First-principles data

Calculations on the As-Mn pair (AsN–MnGa) in GaN (gallium nitride) (charge +1, spin 3/2, about Cs symmetry, nucleus: Ga with 4 N at 1.92 to 1.98 Å, 2.88 Å from the atom with the most spin) with HSE06 hybrid DFT yield a CQ(⁶⁹Ga) of 16.9 MHz, a η of 0.67, a N↑ − N↓ in the atom's Voronoi cell of 0.003 electrons, a s-orbital spin population in the atom's PAW sphere of 0.003 electrons and a p-orbital spin population in the atom's PAW sphere of 0.001 electrons.